DFT results

Q: What does GGA-PBE give for C49 TiSi2 (space group Cmcm) (-2% uniaxial strain along [010])?
A: The average DOS within approximately ±0.2 eV of the Fermi level is 0.270 states/eV per atom, the energy relative to the unstrained structure is 3.375 meV atom⁻¹ and the applied uniaxial stress (σ > 0 for tension) is -3.621 GPa.

Q: What does r2SCAN meta-GGA give for ordered Mo$_{0.5}$W$_{0.5}$Sb (space group No. 164)?
A: The maximum local spin moment is 1.324 Bohr magnetons.

Q: What does r2SCAN meta-GGA give for ordered Hg$_{0.5}$Zn$_{0.5}$S (space group No. 186) (sheared by +4.5% between the [1-100] and [0001] axes)?
A: The hole eff. mass (directional harmonic avg.) is 0.287 m0, the energy relative to the unstrained structure is 2.893 meV atom⁻¹ and the shear component of the stress tensor is 0.913 GPa.

Task: estimate the r2SCAN meta-GGA result for Hf$_{3}$TaC$_{4}$ (space group No. 221).
Answer: B$_{0}$ 277 GPa

Task: estimate the GGA-PBEsol result for GeCO$_{4}$ (space group No. 3) (in the SiCO$_{4}$ lattice).
Answer: calculated band gap 4.04 eV

Task: estimate the SevenNet-l3i5 (machine-learned potential) result for Ta$_{4}$C$_{5}$ (space group No. 87).
Answer: lowest q = 0 optical phonon frequency ν$_{opt}$ (minus sign if imaginary) 108.5 cm-1

Task: estimate the PBE+D3(BJ) result for NbW$_{3}$S$_{7}$Se (space group No. 6) (ε_[010] = -1.5%, uniaxial) (remark: doubtful).
Answer: average DOS within approximately ±0.4 eV of the Fermi level 0.237 states/eV per atom

Task: estimate the r2SCAN meta-GGA result for IrNiCuAl$_{3}$ (space group No. 63) (in the CoNiCuAl$_{3}$ lattice).
Answer: average nearest-neighbor distance ⟨d$_{NN}$⟩ 2.419 angstrom and Ir-site bond length averaged over the 14 nearest neighbours 2.686 angstrom